First-principles data

At the PBE0-D3(BJ)//ωB97X-D3(BJ) level, the gas-phase dissociative ionization e⁻ + HfF3(NMe2) → HfF3 + NMe2⁺ + 2 e⁻ (remark: not checked against measurements; a ground state's spin is unsure; the ion is taken intact, though it has a lower isomer) shows a thermochemical threshold at 0 K of 12.66 eV. According to CCSD(T)//ωB97X-D3(BJ), ion-pair production in the gas phase (e + GeCl$_2$(CO) → CO⁺ + GeCl$_2$⁻ + e) (remark: not checked against measurements) has a thermochemical threshold at 0 K of 12.66 eV. At the r²SCAN-D4//ωB97X-D3(BJ) level, the gas-phase dissociative electron attachment e⁻ + CF3CH=CHCF3 → CF3CHCHCF2⁻ + F (parent molecule: (E)-1,1,1,4,4,4-hexafluoro-2-butene) (remark: not checked against measurements) shows a thermochemical threshold at 0 K of 3.15 eV. According to B2GP-PLYP-D3(BJ)//ωB97X-D3(BJ), the gas-phase dissociative electron attachment e⁻ + InMeBr → InBr + CH3⁻ (remark: not checked against measurements) has a thermochemical threshold at 0 K of 0.56 eV.